## WRhPt [Imm2]
DFT-HSE06 results
calculated E$_{gap}$: 0.00 eV

## SnGeSi$_{4}$ [P3m1], uniaxial strain ε = +0.8% along [0001]
DFT-r2SCAN results
length of lattice vector a: 3.995 angstrom
cell parameter along the c axis: 19.88 angstrom
density ρ: 3.670 g/cm3
average nearest-neighbour interatomic distance: 2.418 angstrom
shortest Si–neighbor distance in the first coordination shell: 2.354 angstrom
largest Si–ligand distance in the first coordination shell: 2.613 angstrom

## Ag2 Al1 Cl6 Na1 [R3]
PET-OMat-S (machine-learned potential) results
c$_{44}$: 7.89 GPa
ν (Hill average): 0.357
isotropic aggregate V$_{P}$: 3.453 km/s
shear sound speed (polycrystalline): 1.630 km/s
Θ$_{D}$ (elastic): 191.0 K

## AgCuIn$_{2}$S$_{2}$Te$_{2}$ [C2]
DFT-r2SCAN results
density ρ: 5.501 g/cm3
average nearest-neighbour interatomic distance: 2.479 angstrom
length of lattice vector a: 8.401 angstrom
cell parameter along the b axis: 12.01 angstrom
cell parameter along the c axis: 5.999 angstrom
conventional unit-cell parameter β: 134.1 degrees

## Ti$_{4}$Pd$_{3}$PtGe$_{4}$ [P$\bar{4}$3m]
BEEF-vdW results
mean atomic volume: 17.9 Å³/atom

## SrCaCuGa [Amm2]
DFT-PBEsol results
lowest optical-branch frequency at the BZ center (negative for an imaginary mode): 80.15 1/cm
λ$_{e}$-ph: 0.423
electronic mean free path ℓ at room temperature: 5.501 nm

## PbB$_{2}$SnO$_{6}$ [R$\bar{3}$], uniaxial strain ε = +2% along [0001]
LAK results
calculated E$_{g}$^dir: 4.862 eV

## BaAuGe$_{3}$ [I4mm]
DFT (LDA) results
density of states within about 0.2 eV of the Fermi energy: 0.239 states/eV per atom